{"compound": "amorphous oxide with a metal composition of In:Ga:Zn = 1:1:4", "system": "Zn atom (bonded to 4 O; 3.92 Å from the defect) at an O vacancy (charge +2; the missing O was bonded to 1 Ga and 3 Zn; nearest metals Ga at 1.8 Å, Zn at 2.0 Å, Zn at 2.3 Å, Zn at 2.5 Å and Ga at 2.9 Å)", "method": "r²SCAN", "remark": "not checked against measurements; a learned potential made the glass; without the cell's charged background, about 0.2 eV higher per unit of positive charge; with the core hole its sign may differ", "Zn 1s binding energy shift without final-state effects, relative to the Zn average in the defect-free film [eV]": 0.49, "defect-induced initial-state shift in the Zn 1s binding energy of the same atom [eV]": 0.58}
{"compound": "nonpolar layered hexagonal Al0.67Sc0.33N with its layers held flat and silicon substituting for 2.08% of the cations and carbon for 2.08% of the anions", "system": "zero external stress, random alloy modelled by one Al31Sc16SiCN47 SQS", "method": "LDA", "remark": "not checked against measurements", "unit-cell parameter a [Å]": 3.402, "lattice parameter c [Å]": 4.245}
{"compound": "α-quartz silica", "system": "Zr_Si-O_i, charge +1, spin 1/2, about C1 symmetry, nucleus: O with 1 Si at 1.61 Å and 1 Zr at 1.92 Å, 2.63 Å from the atom with the most spin", "method": "HSE", "isotropic part of the ¹⁷O hyperfine tensor [MHz]": -3.10, "anisotropic ¹⁷O hyperfine coupling constant b (A∥ = a + 2b) [MHz]": -3.80, "quadrupolar coupling constant χ of oxygen-17 [MHz]": -2.66, "quadrupole asymmetry parameter": 0.15, "spin density integrated over the atom's Voronoi cell [electrons]": 0.019, "PAW-sphere s spin population of the atom [electrons]": 0.001}
{"compound": "Ni2Si", "space_group": "Pnma", "system": "interstitial Cr", "method": "RPBE on r2SCAN geometries", "remark": "not checked against measurements; it pushes an atom of Ni off its site", "E_sol(Cr) vs. bulk Cr [eV]": 3.41}
{"compound": "Si/Ti-terminated Ti5Si3(0001) with adsorbed SiI3N(CH3)2", "method": "detailed balance with unit sticking on r2SCAN+rVV10//rev-vdW-DF2", "remark": "the same calculation in rev-vdW-DF2 missed its lab check on binding energies; run without spin, with rev-vdW-DF2's change with spin added; the program warned about an electronic state", "log10(k_des/s⁻¹) at 200 °C": -1.4, "log10(k_des/s⁻¹) at 300 °C": 2.1, "log10(k_des/s⁻¹) at 400 °C": 4.6}
{"compound": "diamond cubic silicon", "system": "Zn_Si-F_i, ground-state structure at each charge state q", "method": "DD-r2SCAN", "remark": "the spin is unsure", "lowest principal elastic dipole moment at charge +1 and E_F = E_v (positive sign: defect expands the lattice) [eV]": 5.5, "middle of the three eigenvalues of the elastic dipole P, charge state q = +1, Fermi level pinned at the VBM, P > 0 for expansion [eV]": 5.5, "largest principal value of the elastic dipole tensor in charge state +1 with the Fermi level at the VBM (positive for lattice expansion) [eV]": 18.1}
{"compound": "ZrSiO4 (amorphous)", "system": "one Ar atom, energetically preferred site in one glass model, centered 2.42 Å from the nearest atom of the unperturbed network, closest approach Ar–O at 2.65 Å", "method": "r2SCAN+rVV10", "remark": "not checked against measurements; a learned potential made the glass", "incorporation energy E_inc (free-gas reference, negative means bound) [eV]": 0.46, "zero-point correction to the dissolution energy [eV]": 0.03}
{"compound": "zinc-blende ZnS", "space_group": "F-43m", "system": "Ag on Zn's site, in its lowest form at each charge", "method": "HSE", "remark": "not checked against measurements", "E(-/0) - E_VBM [eV]": 0.60, "dε(0/-1)/dP, referenced to the VBM [meV/GPa]": 5, "shift per unit pressure of the (0/-1) trap depth measured from the conduction band edge, E_C − E_T [meV/GPa]": 59, "experimental value": "ZnS (phase not stated): defect level above the valence band 720 meV (for Ag, acceptor)"}
{"compound": "W2C (ditungsten carbide)", "space_group": "P-31m, trigonal", "system": "vacancy-mediated migration of Li, substituting for W, as a complex with a vacant W site", "method": "r²SCAN", "remark": "this method missed its lab check", "activation energy of diffusion at a fixed vacancy concentration [eV]": 3.02}
{"compound": "the gas-phase dissociative ionization e⁻ + La(NMe2)2(OH) → La(NMe2)(OH) + NMe2⁺ (rearranged) + 2 e⁻", "method": "PBE0-D3(BJ)//ωB97X-D3(BJ)", "remark": "not checked against measurements", "thermodynamic threshold (T = 0 K) [eV]": 9.09}
{"compound": "elementary step SiF3CH3* → CH3* + SiF3* over Si/Ti-terminated C54-TiSi2(131) with lattice axes ordered a < b < c", "method": "harmonic transition-state theory on optB88-vdW//rev-vdW-DF2", "remark": "the same calculation in rev-vdW-DF2 missed its lab check on barriers; DFT didn't follow the whole path", "log10 of the forward rate coefficient in s⁻¹ at 200 °C": 0.6, "log10 of the forward rate coefficient in s⁻¹ at 300 °C": 2.5, "log10 of the forward rate coefficient in s⁻¹ at 400 °C": 3.8, "log₁₀(k_−1/s⁻¹), reverse step, per site with θ = 1 for each reacting adsorbate, T = 300 °C": 1.3, "log10 of the fraction of gas-phase collisions with the surface that lead to reaction at 300 °C": -6.3}
{"compound": "an extra Cl atom in amorphous W4N", "system": "in one cell, at the most stable site, with nearby atoms W 2.39, W 2.43, W 2.53, W 2.54, W 2.55, W 2.61, W 2.95 Å away", "method": "r²SCAN", "remark": "a most stable site has a host atom moved to another place, and a lower one may have been missed; a learned potential made the glass", "Bader atomic charge q(Cl) [e]": -0.81, "approximate V̄_Cl per atom [Å³]": 15.4, "largest displacement magnitude among host atoms (on N) [Å]": 2.83}
{"compound": "gas-phase dissociative electron attachment e⁻ + Se(OiPr)2 → Se(OiPr)⁻ + OiPr", "method": "B2GP-PLYP-D3(BJ)//ωB97X-D3(BJ)", "remark": "not checked against measurements", "thermodynamic threshold (T = 0 K) [eV]": 0.73}
{"compound": "hydrogen loss from adsorbed (CH3)2NNH2 ((CH3)2NNH2* → CH3N(CH2)NH2* + H*) on the Ru(0001) slab carrying 1.9 preadsorbed C5H4Me groups per nm²", "system": "1.59 nm² of surface per periodic cell", "method": "rev-vdW-DF2", "remark": "this method missed its lab check on clean surfaces' barriers; any barrier to entering the layer is left out", "E_TS relative to the gas-phase reactant [eV]": -0.70}
{"compound": "gas-phase dissociative electron attachment e⁻ + SbCl2(NEtMe) → SbCl2 + NEtMe⁻", "method": "r2SCAN-D4//ωB97X-D3(BJ)", "remark": "not checked against measurements", "thermodynamic threshold (T = 0 K) [eV]": 1.66}
{"compound": "hydroxylated bixbyite In2O3(111), with 3.4 bridging OH per nm²", "system": "reaction OH* + EtOH → OEt* + H2O (surface group's replacement), 1.78 nm² cell", "method": "r2SCAN+rVV10", "In-O bond length of the newly formed bond in the product [Å]": 2.28}
{"compound": "Ti-doped 4H-SiC (P6₃mc, 1.56% of C sites substituted, 7.6×10²⁰ cm⁻³)", "system": "periodic neutral impurity centers of C_1h symmetry, pseudo-cubic site with a first shell of 4 Si, pristine r2SCAN lattice vectors, non-SOC calculation", "method": "r²SCAN", "remark": "not checked against measurements", "calculated mean energy of the second-lowest impurity band in the gap above the valence band edge [eV]": 1.75, "calculated onset of the second-lowest impurity band in the band gap above the VBM [eV]": 1.64, "calculated second-lowest in-gap impurity-band top, E − E_VBM [eV]": 1.82, "filling fraction of the second-lowest in-gap impurity band [%]": 100, "on-site Ti contribution to the second-lowest impurity band in the forbidden gap [%]": 48, "titanium-neighbour weight of the 2nd-lowest impurity band in the gap [%]": 23}
{"compound": "fluorine loss from adsorbed SiF2I (SiF2I* → SiFI* + F*) on the Mo/Si-terminated (110) slab of tetragonal MoSi2", "method": "r2SCAN+rVV10//rev-vdW-DF2", "remark": "not checked against measurements", "ΔE_rxn (species adsorbed separately) [eV]": 0.99}
{"compound": "4H-SiC", "space_group": "P63mc", "system": "B on Si's site next to Ga on Si's site, in its lowest form at each charge", "method": "HSE", "remark": "the pair may not be bound; not checked against measurements", "E(2-/-) - E_VBM [eV]": 1.06, "dε(-1/-2)/dP, referenced to the VBM [meV/GPa]": 3, "shift per unit pressure of the (-1/-2) trap depth measured from the conduction band edge, E_C − E_T [meV/GPa]": 0}
{"compound": "Si3H8* → SiH3SiH2SiH2* + H* on F-precovered, Si-terminated NbSi2(10-12) (16.3 F/nm²)", "system": "1.53 nm² of surface per periodic cell", "method": "harmonic transition-state theory on rev-vdW-DF2", "remark": "this method missed its lab check on clean surfaces' barriers; the layer has a lower arrangement that the search missed; the barrier may be far too high, as the path may not begin at the reactant's lowest pose; the surface itself rearranges; counts from the reactant's rearranged layer; the top may be too high, as its layer is in a higher form than the reactant's; may include a further rebuilding of the surface", "base-10 logarithm of the reaction probability per incident gas molecule at 300 °C, if not blocked by the layer": -19.6}
{"compound": "indium zinc oxide (amorphous, 2 In per 1 Zn)", "system": "O atom (bonded to 3 In at 2.10 to 2.18 Å), non-defective cell, melt-quench realization 8", "method": "HSE06 on r2SCAN geometries", "remark": "such values missed their lab check; a learned potential made the glass", "electric quadrupole coupling constant C_Q of the O-17 nucleus [MHz]": 4.57}
{"compound": "a-Ga2O3", "system": "Ga atom (bonded to 5 O; 3.42 Å from the defect) at an O vacancy holding one H (charge -1; as H on metal; the missing O was bonded to 3 Ga; nearest metals Ga at 1.4 Å, Ga at 1.5 Å, Ga at 2.6 Å, Ga at 2.8 Å and Ga at 3.4 Å)", "method": "r²SCAN", "remark": "such values missed their lab check; a learned potential made the glass; the structure isn't a minimum in HSE06; metals trap two of the electrons", "⁷¹Ga C_Q [MHz]": -9.1, "η (EFG)": 0.54}
{"compound": "a 5-atom Zn cluster on bare RuO2(110)", "system": "unreacted with the surface", "method": "RPBE", "remark": "the same calculation in r2SCAN+rVV10 missed its lab check; the slab's magnetism may be an artefact", "total energy difference, heaped or upright configuration minus flat-lying configuration [eV]": 0.15}
{"compound": "gaseous SOI2", "system": "name: diiodooxosulfur", "method": "G0W0@ωB97X-D3(BJ)//ωB97X-D3(BJ)", "ionization energy of occupied level 7, counted from the highest, degenerate levels grouped [eV]": 15.2, "ionization energy of occupied level 8, counted from the highest, degenerate levels grouped [eV]": 15.5, "ionization energy of occupied level 9, counted from the highest, degenerate levels grouped [eV]": 15.5, "ionization energy of occupied level 10, counted from the highest, degenerate levels grouped [eV]": 19.9}
{"compound": "ordered Hf0.5Zr0.5O2", "space_group": "Pc, monoclinic", "system": "point defect Mn_Hf, polar orthorhombic phase, Hf and Zr in alternate (001) planes, charge 0, spin 3/2, about C1 symmetry, nucleus: Zr with 7 O at 2.03 to 2.31 Å, 3.38 Å from the atom with the most spin", "method": "r2SCAN on HSE06 geometries", "remark": "hardly checked against measurements for such a metal; the isotropic part lacks core polarization; in a test radical the isotropic part was over 25% off the all-electron value", "anisotropic component (A∥ − A_iso)/2 of the ⁹¹Zr hyperfine tensor [MHz]": -0.39}
{"compound": "α phase of the clean GaAs(001)-c(4×4) surface", "system": "reaction Sb(CH3)3(g) → Sb(CH3)2* + CH3* (dissociative adsorption; Sb(CH3)2 goes to the Ga atom and CH3 to the As atom) at the two atoms of one dimer (bare Ga and bare As), central dimer of the block, 1.28 nm² surface cell", "method": "rev-vdW-DF2//r2SCAN+rVV10", "remark": "r2SCAN+rVV10 missed its lab check on barriers; a lower path may exist", "activation energy from the adsorbed state [eV]": 2.15, "TS energy vs. separated reactants [eV]": 1.19, "reverse activation energy [eV]": 2.14}
{"compound": "β-Si3N4(0001) (NH2: 6.0 nm⁻², NH: 6.0 nm⁻²)", "system": "etch step (*N)2(*NH)Si(OCH3) + HCl(g) → (*N)2(*NH)SiCl + CH3OH(g) (HCl replacing OCH3), computational cell spanning 1.50 nm² in the surface plane", "method": "r2SCAN+rVV10", "remark": "not checked against measurements; a proton is already shared or passed in the adsorbed state", "E_ads of the reactant (negative if bound) [eV]": -1.09}
{"compound": "gas-phase dissociative ionization e⁻ + ZrCp(NMe2)3 → ZrCp(NMe2)2 + NMe2⁺ (rearranged) + 2 e⁻", "method": "r2SCAN-D4//ωB97X-D3(BJ)", "remark": "not checked against measurements", "thermodynamic threshold (T = 0 K) [eV]": 9.32}
{"compound": "hydroxylated h-La2O3(0001) with 10.0 OH nm⁻²", "system": "Ti atom (in Cl3Ti; bonded to 3 Cl, and to 3 O of the surface) of the adsorbed product of the step O-H* + TiCl4 → O-TiCl3* + HCl, areal coverage of 0.83 per square nanometer", "method": "r2SCAN+rVV10", "remark": "one of several forms of this termination; the surface is metastable, as it has a lower form; the product may have lower forms", "length of the shortest titanium–chlorine bond [Å]": 2.37, "longest Ti–Cl bond [Å]": 2.40, "shortest Ti–O bond length to the surface [Å]": 1.77, "maximum Ti–O bond distance to the substrate [Å]": 2.08, "vertical offset Δz from the highest non-H atom of the pre-adsorption surface [Å]": 0.7}
{"compound": "TaAl3 (tantalum trialuminide)", "space_group": "I4/mmm, tetragonal", "system": "D022 structure, shear on the (110) plane in the [1-11] direction, remaining stresses relaxed to zero", "method": "r²SCAN", "elastic strain energy per atom at a shear strain of 1.4% [meV/atom]": 1.0, "elastic strain energy per atom at a shear strain of 3.5% [meV/atom]": 6.3, "elastic strain energy per atom at a shear strain of 7% [meV/atom]": 24.7, "elastic strain energy per atom at a shear strain of 10.5% [meV/atom]": 54.3, "elastic strain energy per atom at a shear strain of 14% [meV/atom]": 93.0, "elastic strain energy per atom at a shear strain of 17.5% [meV/atom]": 137.9}
{"compound": "ZnO (space group P63mc) doped with 2.6×10²¹ cm⁻³ Ti (6.25% of the Zn sublattice)", "system": "neutral-dopant supercell, cell held at the pristine r2SCAN lattice, mirror-only site symmetry, spin-orbit coupling omitted", "method": "r²SCAN", "remark": "not checked against measurements; another form is close in energy, and other methods may prefer it", "percentage contribution of titanium to the conduction band minimum (CBM) [%]": 1.8, "CBM spin splitting (minority − majority) [eV]": 0.022}
{"compound": "zincblende Si0.5Ge0.5", "system": "B_Ge-P_Si, an ordered alloy, charge 0, C3v symmetry, atom: the defect's B, with 1 P and 3 Si as neighbours", "method": "r²SCAN", "highest single-atom vibrational wavenumber with all other atoms frozen [cm⁻¹]": 537, "single-atom vibrational frequency along the axis of intermediate stiffness with all other atoms frozen [cm⁻¹]": 537, "single-atom vibrational frequency in the softest direction with all other atoms frozen [cm⁻¹]": 474}